First-principles data

Q: What does WC give for NbNi₂Al₃ [P4/mmm, No. 123]?
A: The heat of formation is -0.56 eV atom⁻¹.

Q: What does DFT-HSE06 give for inverse Heusler Fe₂CoAl (remark: doubtful: it includes the strain energy of another functional's geometry)?
A: The heat of formation is -0.14 eV atom⁻¹.

Task: estimate the DFT-HSE06 result for NiSnBi [R3̄m, No. 166] (remark: doubtful: it includes the strain energy of another functional's geometry).
Answer: heat of formation -0.11 eV atom⁻¹

Task: estimate the MS-B86bl result for TiMo2 [P-3m1] (remark: doubtful: it includes the strain energy of another functional's geometry).
Answer: heat of formation -0.12 eV atom⁻¹

Q: What does DFT-r2SCAN give for Ti₅Cu₃ [Im3̄m, No. 229]?
A: The heat of formation is 0.03 eV atom⁻¹.

Task: estimate the DFT-r2SCAN result for Fe₂Pd₄Se₃S [Cm, No. 8] (remark: doubtful: it includes the strain energy of another functional's geometry).
Answer: heat of formation -0.20 eV atom⁻¹

Task: estimate the SCAN result for BaIrPtS₆ [P312, No. 149] (remark: doubtful: it includes the strain energy of another functional's geometry).
Answer: heat of formation -0.64 eV atom⁻¹

Task: estimate the DFT-r2SCAN result for Sr₂Ni₂As₂N [C2/m, No. 12].
Answer: heat of formation -0.77 eV atom⁻¹

Task: estimate the MACE-MPA-0 (machine-learned potential) result for Zr2Fe8Si3Ge [Amm2].
Answer: heat of formation -0.45 eV atom⁻¹

Task: estimate the DFT-r2SCAN result for Ba₃BiAsS₈ [P3m1, No. 156].
Answer: heat of formation -1.18 eV atom⁻¹

Q: What does DFT-PBEsol give for Sc₄Zn₃Si [R3̄m, No. 166]?
A: The heat of formation is -0.49 eV atom⁻¹.

Q: What does DFT (LDA) give for Co₇Pd₂Ni₅ [P3m1, No. 156] (remark: doubtful: it includes the strain energy of another functional's geometry)?
A: The heat of formation is 0.09 eV atom⁻¹.

Task: estimate the PET-OMat-S (machine-learned potential) result for Ba₃RhC₃N₃ [P6₃/m, No. 176].
Answer: heat of formation -0.66 eV atom⁻¹

Q: What does DFT-HSE06 give for Cd₂Hg₂ZnSe₂S₃ [Cm, No. 8]?
A: The heat of formation is -0.57 eV atom⁻¹.

Q: What does SG4 give for a 2D sheet of NbS₂F₂ [P1̄, No. 2] (1 layer thick) (remark: doubtful: it includes the strain energy of another functional's geometry)?
A: The heat of formation is -1.83 eV atom⁻¹.

Task: estimate the SevenNet-0 (machine-learned potential) result for Y2ScAg [P4/mmm].
Answer: heat of formation -0.18 eV atom⁻¹